First-principles data

| crystal | symmetry | system | method | remark | result |
|---|---|---|---|---|---|
| Ta2WRu | F-43m | - | HSE06 | - | density of electronic states g(E) within roughly 0.2 eV on either side of the Fermi level 0.353 states/eV per atom; ⟨vF⟩ 3.327 10⁵ m/s |
| Rh3Zn | Pmmm | - | r²SCAN+SOC | - | density of electronic states g(E) within roughly 0.2 eV on either side of the Fermi level 1.055 states/eV per atom; ⟨vF⟩ 2.877 10⁵ m/s |
| Fe2GaB2 | Cmmm | - | rMS-RPBEl | - | density of electronic states g(E) within roughly 0.2 eV on either side of the Fermi level 0.228 states/eV per atom; near-EF spin polarization 15.87 %; maximum spin magnetic moment on a single atom 1.514 Bohr magnetons |
| SrCaPt2Zn | Imm2 | - | AM05 | - | density of electronic states g(E) within roughly 0.2 eV on either side of the Fermi level 0.410 states/eV per atom |
| MoNi2Al | P63/mmc | - | LDA | - | density of electronic states g(E) within roughly 0.2 eV on either side of the Fermi level 0.920 states/eV per atom |
| Nb2GaC | R3m | - | PBEsol | - | density of electronic states g(E) within roughly 0.2 eV on either side of the Fermi level 0.387 states/eV per atom; ⟨vF⟩ 4.787 10⁵ m/s |
| Ta3W2Mo | P2/m | - | PBEsol | - | density of electronic states g(E) within roughly 0.2 eV on either side of the Fermi level 0.700 states/eV per atom; isotropic shear modulus μ (Hill approximation) 89.68 GPa; polycrystalline Young's modulus (Hill) 240.8 GPa; Poisson's ratio (Voigt–Reuss–Hill average) 0.343; longitudinal sound speed in the polycrystalline material 4.706 km s⁻¹; S-wave velocity of the polycrystalline material 2.303 km s⁻¹ |
| NbWVC3 | Cm | - | PBEsol | - | density of electronic states g(E) within roughly 0.2 eV on either side of the Fermi level 0.662 states/eV per atom; isotropic shear modulus μ (Hill approximation) 170.3 GPa; polycrystalline Young's modulus (Hill) 433.5 GPa; orientationally averaged unscreened plasma frequency 3.807 eV; (ρλ)_avg over directions 10.55 10⁻¹⁶ Ω m²; Poisson's ratio (Voigt–Reuss–Hill average) 0.272 |
| B2 VRu | - | - | LDA | - | density of electronic states g(E) within roughly 0.2 eV on either side of the Fermi level 1.669 states/eV per atom; ⟨vF⟩ 3.010 10⁵ m/s |
| La2Co2Al | Immm | - | PBEsol | - | density of electronic states g(E) within roughly 0.2 eV on either side of the Fermi level 0.873 states/eV per atom; isotropic shear modulus μ (Hill approximation) 11.71 GPa; polycrystalline Young's modulus (Hill) 33.47 GPa; Poisson's ratio (Voigt–Reuss–Hill average) 0.429; longitudinal sound speed in the polycrystalline material 3.622 km s⁻¹; S-wave velocity of the polycrystalline material 1.279 km s⁻¹ |
| Hf2MnFeRu4 | I4/mmm | on the lattice of Ta2MnFeRu4 | PBEsol | - | density of electronic states g(E) within roughly 0.2 eV on either side of the Fermi level 0.722 states/eV per atom; near-EF spin polarization 25.94 %; maximum spin magnetic moment on a single atom 3.187 Bohr magnetons |
| YCoZnAl2 | I4mm | - | HSE06 | - | density of electronic states g(E) within roughly 0.2 eV on either side of the Fermi level 0.609 states/eV per atom |
| ZrAg5 | P4/mmm | - | rev-vdW-DF2 | - | density of electronic states g(E) within roughly 0.2 eV on either side of the Fermi level 0.480 states/eV per atom |
| Nb3TiC2Sn2 | P3m1 | - | SCAN | - | density of electronic states g(E) within roughly 0.2 eV on either side of the Fermi level 0.454 states/eV per atom |
| V2Fe | Cmcm | - | optB88-vdW | - | density of electronic states g(E) within roughly 0.2 eV on either side of the Fermi level 1.067 states/eV per atom |
| Zr2AlC | R3m | on the lattice of Ti2AlC | HSE06 | - | density of electronic states g(E) within roughly 0.2 eV on either side of the Fermi level 0.410 states/eV per atom; ⟨vF⟩ 4.221 10⁵ m/s |
| YCuZnAl2 | I4mm | - | HSE12s | - | density of electronic states g(E) within roughly 0.2 eV on either side of the Fermi level 0.345 states/eV per atom |
| Zr3Ti3C4 | C2 | on the lattice of Zr3Mo3C4 | r²SCAN | - | density of electronic states g(E) within roughly 0.2 eV on either side of the Fermi level 0.578 states/eV per atom |
| ordered Hf0.5Zr1.5In | P-3m1 | - | HSE06 | - | density of electronic states g(E) within roughly 0.2 eV on either side of the Fermi level 0.847 states/eV per atom |
| TiZrTaSe6 | P3m1 | -0.75% biaxial strain in the (0001) plane | HSE12 | - | density of electronic states g(E) within roughly 0.2 eV on either side of the Fermi level 0.253 states/eV per atom |
| TaCuRhZn | I-4m2 | - | LDA | doubtful: it relaxed to a cell whose proportions differ from the given one's by over 8% | density of electronic states g(E) within roughly 0.2 eV on either side of the Fermi level 1.127 states/eV per atom; ⟨vF⟩ 1.483 10⁵ m/s |
| Ga2Al | C2/m | - | LDA | - | density of electronic states g(E) within roughly 0.2 eV on either side of the Fermi level 0.377 states/eV per atom; ⟨vF⟩ 12.28 10⁵ m/s |
| ScRhCuSi | F-43m | - | r²SCAN | - | density of electronic states g(E) within roughly 0.2 eV on either side of the Fermi level 0.495 states/eV per atom; ⟨vF⟩ 4.582 10⁵ m/s; orientationally averaged unscreened plasma frequency 4.466 eV; (ρλ)_avg over directions 11.85 10⁻¹⁶ Ω m² |
| PbSn | R-3m | - | r²SCAN | - | density of electronic states g(E) within roughly 0.2 eV on either side of the Fermi level 0.154 states/eV per atom |